Computed values

Calculations on the Ni<sub>2</sub>Cu<sub>7</sub>(10-10) surface (P-31m, no. 162) (15.0 Å film) with r2SCAN yield a surface formation energy of 2.10 J/m2.
With PBEsol, we obtain for the FeNi<sub>5</sub>Ga<sub>2</sub>(100) surface (I4/mmm, no. 139) (7.3 Å film) a surface formation energy of 1.98 J/m2.
With HISS+SOC, we obtain for the (10-10) surface of Cs4BeP2 (R-3m) (5.2 Å film) (remark: doubtful: it includes the strain energy of another functional's geometry) a surface formation energy of 0.21 J/m2.
With EAM (force field), we obtain for the Au<sub>8</sub>Al(100) surface (C2/m, no. 12) (8.8 Å film) a surface formation energy of 1.16 J/m2.
Calculations on the (010) surface of SrZnSn2 (P21/m) (4.5 Å film) with r2SCAN (remark: doubtful: the reference from which the result counts may be unsound) yield a surface formation energy of 0.64 J/m2.
Calculations on the Ba<sub>3</sub>Ag<sub>2</sub>Sn<sub>2</sub>(001) surface (C2/m, no. 12) (7.8 Å film) with PET-OMat-S (machine-learned potential) yield a surface formation energy of 0.51 J/m2.
With rigid-ion Morse (force field), we obtain for the Zr<sub>2</sub>TiGeO<sub>8</sub>(010) surface (Cmmm, no. 65) (10.0 Å film) a surface formation energy of 2.13 J/m2.
Calculations on the MgTiN<sub>2</sub>(10-10) surface (R-3m, no. 166) (5.2 Å film) with PET-OMat-S (machine-learned potential) yield a surface formation energy of 2.46 J/m2.
With BEEF-vdW, we obtain for the MgTi<sub>4</sub>N<sub>5</sub>(001) surface (Immm, no. 71) (22.4 Å film) (remark: doubtful: it includes the strain energy of another functional's geometry) a surface formation energy of 2.86 J/m2.
With r2SCAN+SOC, we obtain for the CaLaZnIn(110) surface (F-43m, no. 216) (5.3 Å film) (remark: doubtful: it includes the strain energy of another functional's geometry) a surface formation energy of 0.76 J/m2.
With r2SCAN+SOC, we obtain for the RhCu<sub>4</sub>Zn<sub>5</sub>(101) surface (P4/mmm, no. 123) (5.8 Å film) (remark: doubtful: it includes the strain energy of another functional's geometry) a surface formation energy of 1.69 J/m2.
With PBEsol, we obtain for the BaIn(001) surface (Cmcm, no. 63) (8.2 Å film) a surface formation energy of 0.53 J/m2.
With r2SCAN, we obtain for the In<sub>4</sub>AlN<sub>2</sub>As<sub>3</sub>(11-20) surface (R3m, no. 160) (7.8 Å film) a surface formation energy of 0.44 J/m2.
Calculations on the IrRh<sub>2</sub>Ni<sub>2</sub>Al<sub>5</sub>(11-20) surface (R3m, no. 160) (6.2 Å film) with r2SCAN yield a surface formation energy of 1.85 J/m2.
With PET-OMat-S (machine-learned potential), we obtain for the BaAuZnGa<sub>2</sub>(100) surface (I-4m2, no. 119) (9.2 Å film) a surface formation energy of 0.55 J/m2.
Calculations on the V<sub>3</sub>Rh<sub>2</sub>(101) surface (I4/mmm, no. 139) (8.6 Å film) with WC (remark: doubtful: it includes the strain energy of another functional's geometry) yield a surface formation energy of 3.18 J/m2.
Calculations on the CsCaI<sub>3</sub>(10-10) surface (R-3c, no. 167) (7.5 Å film) with r2SCAN yield a surface formation energy of 0.21 J/m2.
Calculations on the TiWCu(100) surface (P4/nmm, no. 129) (7.8 Å film) with rMS-RPBEl (remark: doubtful: it includes the strain energy of another functional's geometry) yield a surface formation energy of 2.83 J/m2.
With MACE-MPA-0 (machine-learned potential), we obtain for the AgSn<sub>4</sub>Se<sub>5</sub>(100) surface (I4/m, no. 87) (9.2 Å film) a surface formation energy of 0.18 J/m2.
Calculations on the U<sub>2</sub>Ni<sub>2</sub>Sn(100) surface (P4/mbm, no. 127) (6.7 Å film) with r2SCAN (remark: doubtful: this method may have relaxed the cell to another structure than the given one) yield a surface formation energy of 1.41 J/m2.
Calculations on the Pt<sub>2</sub>NiCu<sub>3</sub>(110) surface (C2/m, no. 12) (10.1 Å film) with LDA (remark: doubtful: it includes the strain energy of another functional's geometry) yield a surface formation energy of 2.54 J/m2.
Calculations on the CaAg<sub>2</sub>Zn<sub>2</sub>(100) surface (I4/mmm, no. 139) (8.3 Å film) with r2SCAN yield a surface formation energy of 0.90 J/m2.
Calculations on the AcOH(10-10) surface (R-3m, no. 166) (7.2 Å film) with r2SCAN (remark: doubtful: it includes the strain energy of another functional's geometry) yield a surface formation energy of 1.08 J/m2.
With r2SCAN, we obtain for the Pt<sub>5</sub>NiGe<sub>4</sub>(010) surface (Amm2, no. 38) (3.5 Å film) a surface formation energy of 0.89 J/m2.
With HSE06, we obtain for the (11-20) surface of Co2PtTe6 (P-31m) (13.4 Å film) (remark: doubtful: it includes the strain energy of another functional's geometry) a surface formation energy of 0.81 J/m2.
Calculations on the TiNi<sub>5</sub>Cu<sub>2</sub>(100) surface (I4/mmm, no. 139) (7.2 Å film) with HSE06 (remark: doubtful: it includes the strain energy of another functional's geometry) yield a surface formation energy of 2.12 J/m2.
Calculations on the CaH<sub>2</sub>PbO<sub>2</sub>Br<sub>2</sub>(010) surface (Cm, no. 8) (7.8 Å film) with LDA (remark: doubtful: it includes the strain energy of another functional's geometry) yield a surface formation energy of 0.47 J/m2.
With HSE06, we obtain for the (110) surface of VMo3 (Fm-3m) (4.4 Å film) (remark: doubtful: it includes the strain energy of another functional's geometry) a surface formation energy of 3.18 J/m2.
With LDA, we obtain for the CaCu<sub>8</sub>As<sub>4</sub>(101) surface (I4/m, no. 87) (7.1 Å film) (remark: doubtful: it includes the strain energy of another functional's geometry) a surface formation energy of 1.17 J/m2.
With r2SCAN+rVV10, we obtain for the CsMoO<sub>3</sub>(110) surface (P2<sub>1</sub>/m, no. 11) (8.0 Å film) (remark: doubtful: it includes the strain energy of another functional's geometry) a surface formation energy of 0.38 J/m2.
Calculations on the HfTi<sub>2</sub>Ga<sub>2</sub>(100) surface (P4/mbm, no. 127) (14.4 Å film) with r2SCAN yield a surface formation energy of 2.20 J/m2.
With PBEsol, we obtain for the LaAu<sub>2</sub>ZnAl<sub>2</sub>(11-20) surface (P-3m1, no. 164) (8.8 Å film) a surface formation energy of 1.15 J/m2.